{"compound": "Ba2CaSr", "space_group": "Cmmm", "method": "HSE06", "remark": "doubtful: it includes the strain energy of another functional's geometry", "formation enthalpy [eV atom⁻¹]": 0.03}
{"compound": "AuCa2P2Pd", "space_group": "P-6m2", "method": "PBEsol", "D(E) averaged from about 0.2 eV below to about 0.2 eV above E_F [states/eV per atom]": 0.233, "VRH shear modulus G [GPa]": 37.82, "VRH Young's modulus [GPa]": 98.61, "single-crystal elastic constant C11 [GPa]": 182.6, "single-crystal elastic constant C12 [GPa]": 106.5, "single-crystal elastic constant C13 [GPa]": 37.64}